DFT results

HfWGeSiO8 (P-1) / TPSS (remark: doubtful: it includes the strain energy of another functional's geometry) / enthalpy of formation: -2.4 eV atom⁻¹
orthorhombic BeHg₂STe₂ (No. 44) / TASK / electron effective mass m*: 0.09 m_0